EAM (force field) gives Ni3Pt4Cu (P4/mmm) (+3% uniaxial strain along [001], other dimensions held) an E_strain of 8.035 meV atom⁻¹ and a σ (uniaxial, tension positive) of 6.683 GPa.